Computed values

Crystal; Symmetry; Functional; Result
Ti5Zn2Ga; No. 139; r2SCAN; calculated VBM–CBM gap 0.00 eV
AlGeF5; Immm; r2SCAN; formation energy from the elements -3.02 eV per atom